Computed values

Calculations on the recoil ejection of Si from the surface of reconstructed bare β-Si₃N₄(0001) (kick 50° from the outward normal at a random open azimuth to the Si atom, which has 3 Si-N bonds to the surface and lies 0.66 Å below the highest atom, 1.50 nm² cell at 0 K, one trajectory after a recoil of 22.33 eV, the departing fragment being the kicked atoms with any ligands that hung on them, less any that have broken away) with r²SCAN molecular dynamics yield a magnetic moment within the departing fragment's atomic spheres (at 60.52 fs) of 0.01 μB, a magnetic moment within the departing fragment's atomic spheres (at 71.24 fs) of 0.00 μB and a magnetic moment within the departing fragment's atomic spheres (at 99.06 fs) of 0.09 μB.
With r²SCAN+rVV10 on rescaled rev-vdW-DF2 geometries, we obtain for the surface-bound P atom on a slab of Ti₅Si₃(0001) with Si and Ti in the top layer (P at 2.1 at./nm², strongest binding site) (remark: the same calculation in rev-vdW-DF2 missed its lab check on pure metals; the slab may have a lower magnetic state) an adsorption energy (P taken from gaseous PH3 minus 3/2 H2, negative if exothermic) of -2.04 eV.
With DFT (r2SCAN), we obtain for a Ga atom (bonded to 5 O; to 4 O without the defect; 2.37 Å from the defect) at interstitial H (charge +1; as a hydroxyl; nearest metals Ga at 2.4 Å, Zn at 2.6 Å, In at 3.0 Å, Ga at 3.1 Å and Zn at 3.3 Å) in amorphous In-Ga-Zn oxide (In:Ga:Zn = 1:3:2) (remark: not checked against measurements; a learned potential made the glass; without the cell's charged background, about 0.2 eV higher per unit of positive charge; with the core hole its sign may differ) an initial-state Ga 1s binding-energy shift (relative to its element's mean in the defect-free film) of 0.03 eV and an initial-state Ga 1s binding-energy shift (relative to the same atom without the defect) of 0.28 eV.
With DFT (r2SCAN), we obtain for Ta substituting for Ni at the Σ9 (221)[1-10] symmetric tilt grain boundary in CsCl-type NiAl (4.06 solute atoms per nm²) (remark: a lower structure may exist) a shortest Ta-Ni distance of 2.53 Å, a shortest Ta-Al distance of 2.65 Å, a Bader charge of the Ta solute of -0.41 e and an expansion normal to the boundary, relative to the clean one of 0.31 Å.
With BEEF-vdW on rescaled rev-vdW-DF2 geometries, we obtain for H in place of one Al atom 4.7 Å below the Al(111) surface (H sits at the side of the vacancy, whose formation is included) (remark: the same calculation in rev-vdW-DF2 missed its lab check on pure metals) a substitution energy (H taken from gaseous ½ H2, Al returned to solid Al) of 1.19 eV.
With r²SCAN on HSE06 geometries, we obtain for a substitutional cobalt impurity at the gallium site (CoGa) in wurtzite gallium(III) nitride in P6₃mc (charge +1, spin 5/2, about C3v symmetry, nucleus: N with 1 Co at 1.90 Å and 3 Ga at 1.99 Å, 1.9 Å from the atom with the most spin) a quadrupole coupling eQVzz/h of ¹⁴N of -0.16 MHz and a net spin on the atom (in its Voronoi cell) of 0.362 electrons.
With DFT (r2SCAN), we obtain for an O atom (bonded to 2 In, 1 Ga and 1 Zn; 2.83 Å from the defect) at interstitial H (charge -1; as H on metal; nearest metals Zn at 1.6 Å, Zn at 1.8 Å, In at 2.6 Å, Ga at 3.1 Å and Ga at 3.4 Å) in amorphous InGaZnO_x (In/Ga/Zn molar ratio 2/3/1) (remark: such values missed their lab check; a learned potential made the glass; usually not the lowest form at this charge; includes a lasting rearrangement of the glass) a quadrupole coupling C_Q of ¹⁷O of -1.85 MHz and a field-gradient asymmetry η of 0.75.
Calculations on HF₂⁻-mediated Si–N bond breaking in the SiF₃-NHSiH₃ cluster model of silicon nitride in water (extra explicit waters: 4, etchant: 1 M, mechanism: associative) with PBE0-D3(BJ)/SMD//B3LYP-D4 (remark: this method missed its lab check; in ωB97M-V/SMD it lies below a neighboring minimum, so is no barrier from that side) yield a Gibbs energy of the first transition state relative to the separated reactants (Si-F forms and H transfer, 25 °C) of 28.4 kJ/mol, a Gibbs energy of the second transition state relative to the separated reactants (H transfer, 25 °C) of -3.4 kJ/mol and a Gibbs energy of the third transition state relative to the separated reactants (Si-O forms, 25 °C) of -5.3 kJ/mol.
Calculations on a substitutional iron impurity at the yttrium site (FeY) in trigonal yttrium oxyfluoride with DD-RSH-CAM (remark: the carriers may be the host's own; a charge may not be stable; a further charge may be stable; this method missed its lab check) yield a highest stable charge of 3 e and a lowest stable charge of -3 e.
Calculations on a Si atom (in C2H7NSi; bonded to H and N, and to O and Ir of the surface) of reacted SiH3(NMe2) (split into C2H7NSi (on Ir and O), H (on Ir) and OH (with O from the slab, with no bond to the surface)) on Ir(111) slab with a p(2×2) array of O adatoms in threefold fcc positions (¼ monolayer) (surface coverage 0.98 nm⁻²) with r²SCAN on r²SCAN+rVV10 geometries (remark: other products may be lower) yield a Bader charge of Si (ground state) of 2.67 e, a Bader charge of Si (with the core hole, counting its charge) of 1.92 e and an adsorbate's gain of Bader electrons with the core hole (which overstates the charge transfer) of 1.33.
Calculations on an O atom (bonded to 2 In and 1 Ga; 2.94 Å from the defect) at an O vacancy holding one H (charge -1; as H on metal; the missing O was bonded to 3 In and 1 Ga; nearest metals Ga at 1.6 Å, In at 1.8 Å, In at 2.3 Å, In at 2.7 Å and In at 3.4 Å) in amorphous InGaZnO_x (In/Ga/Zn molar ratio 3/1/1) with LAK on r²SCAN geometries (remark: such values missed their lab check; a learned potential made the glass; metals trap two of the electrons, and in HSE06 such forms are almost never as stable as charge +1) yield a quadrupole coupling C_Q of ¹⁷O of 5.17 MHz.
With ωB97M-V//ωB97X-D3(BJ), we obtain for the gas-phase ligand exchange Cu(iPr-amd) + SiH2Cl2 → CuH + SiHCl2N(C(CH3)(NCH(CH3)2))(CH(CH3)2) (iPr-amd: N,N'-diisopropylacetamidinate) a Eckart tunneling factor at the highest transition state (100 °C) of 1, a Eckart tunneling factor at the highest transition state (200 °C) of 1, a Eckart tunneling factor at the highest transition state (300 °C) of 1 and a Eckart tunneling factor at the highest transition state (400 °C) of 1.
With HSE06 on r²SCAN+rVV10 geometries, we obtain for antipolar orthorhombic (Pbca) ZrO2 with Sc on 6.25% of the cation sites and H on 3.12% of the anion sites (stress-free, one quasi-random Zr30Sc2O62H2 cell) (remark: not checked against measurements) a theoretical band gap (counting any defect levels) of 5.30 eV.
With HSE06 on r²SCAN geometries, we obtain for an In atom (bonded to 5 O; 2.44 Å from the defect) at interstitial H (charge +1; as a hydroxyl; nearest metals Ga at 2.3 Å, In at 2.4 Å, In at 2.6 Å, Ga at 2.7 Å and In at 2.9 Å) in In-Ga-O in the amorphous phase (In:Ga at. ratio 1:2) (remark: such values missed their lab check, which had only other elements; a learned potential made the glass) a quadrupole coupling C_Q of ¹¹⁵In of -195 MHz.
Calculations on a lone O adatom on the bare (010) face of NiSi (space group No. 62 in the Pnma setting, b shortest) with RPBE (remark: the same calculation in r2SCAN+rVV10 missed its lab check on barriers; probably depends on the cell's size; the thin slab distorts; the surface is metastable, as it has a lower form) yield a hopping diffusion barrier in the easiest direction of 0.878 eV and a hopping diffusion barrier in the second easiest direction of 2.510 eV.
With PBEsol on HSE06 geometries, we obtain for a substitutional tin impurity at the yttrium site (SnY) in cubic yttrium(III) oxide in Ia-3 (charge 0, spin 1/2, on the Y site with 6 O at a mean 2.28 Å, about S6 symmetry, nucleus: Sn with 6 O at 2.27 to 2.28 Å, part of the defect and with the most spin) (remark: this charge is never the stable one) a net spin on the atom (in its Voronoi cell) of 0.296 electrons.
With hybrid DFT (HSE06), we obtain for interstitial O at the interfaces of SiO₂ on both polar surfaces of Al₀.₂₅Ga₀.₇₅N (2.4 Å into the Al0.25Ga0.75N from interface 2, the N face, (000-1), of Al0.25Ga0.75N against SiO2, bonded to 2 Al + 2 Ga at charge +2, bonded to 2 Al + 1 Ga at charge -2) (remark: one site in one model; a metastable level; includes a wider rearrangement of the stack; the defect moves or rebonds away from this site; its depth differs with its charge; this method missed its lab check; includes rebonding) a vertical level above valence band of Al0.25Ga0.75N (charge +1 to +2) of 0.06 eV, a relaxation energy after the vertical transition (charge +1 to +2) of 1.59 eV and a mass-weighted displacement ΔQ between the charge states (+2/+1) of 19.1 amu^½ Å.
With LAK on r²SCAN geometries, we obtain for an O atom (bonded to 1 In and 3 Ga; 2.97 Å from the defect) at an O vacancy holding one H (charge -1; as H on metal; the missing O was bonded to 3 Ga; nearest metals Ga at 1.8 Å, Ga at 1.8 Å, Ga at 2.6 Å, Ga at 3.4 Å and Ga at 3.5 Å) in amorphous In-Ga oxide (In:Ga = 1:5) (remark: such values missed their lab check; a learned potential made the glass; metals trap two of the electrons, and in HSE06 such forms are almost never as stable as charge +1; includes a lasting rearrangement of the glass) a quadrupole coupling C_Q of ¹⁷O of 3.18 MHz.
With r²SCAN+rVV10, we obtain for the band of the O-H stretch of hydrogen-bonded OH bonded to Hf and Si (one mode per cell) at the reacting site after the step O-H* + HfI4 → O-HfI3* + HI on Q³ α-cristobalite SiO₂(101) surface (4.9 SiOH nm⁻²) (A_cell = 1.6 nm²) (remark: not checked against measurements; the product may have lower forms) an infrared intensity (per cell, field normal to the surface) of 0.6 km/mol.
Calculations on Zn_Al near the a-Al₂O₃/a-InGaZnO₄ interface (interface 2, depth 0.4 Å into a-Al₂O₃, 4 oxygen neighbors) with DFT (r2SCAN) (remark: one site in one model; a metastable level in HSE06; the glass itself may hold the carrier; not converged with the cell's size; the same calculation in HSE06 missed its lab check) yield a transition level above valence band of amorphous InGaZnO4 (0/-1) of 0.47 eV.
Calculations on the reaction ZrI3* + F* + HI(g) → ZrI4* + HF(g) at a top Zr atom (originally bonded to 6 F) on amorphous ZrF4 (1.39 nm² cell) with ωB97M-V//r²SCAN+rVV10 (remark: not checked against measurements; one site of one small amorphous model) yield a reaction energy of the ligand's uptake of 1.03 eV.
With r²SCAN on HSE06 geometries, we obtain for a substitutional manganese impurity at the magnesium site (MnMg) in rock-salt magnesia (charge +1, spin 2, about D4h symmetry, nucleus: Mn with 6 O at 1.98 to 2.17 Å, part of the defect and with the most spin) a net spin on the atom (in its Voronoi cell) of 3.713 electrons.
With RPBE//rev-vdW-DF2, we obtain for the reaction Ru(C6H6)(tmm)* → Ru(tmm)* + C6H6* on Ru(0001) precovered with 3.1 tmm per nm² (1.59 nm² cell, tmm: trimethylenemethane) (remark: no saddle, and the path may rise further) an energy of the proposed path's top relative to the gas-phase reactant of 6.47 eV.
Calculations on a substitutional cadmium impurity at the aluminum site (CdAl) in wurtzite aluminum nitride in P6₃mc (charge 0, spin 1/2, about C3v symmetry, nucleus: N with 3 Al at 1.90 Å and 1 Cd at 2.26 Å, with the most spin) with r²SCAN on HSE06 geometries (remark: in a test radical the isotropic part was over 25% off the all-electron value) yield an isotropic ¹⁴N hyperfine coupling a of 30.6 MHz and an axial ¹⁴N hyperfine coupling b (A∥ = a + 2b) of 25.2 MHz.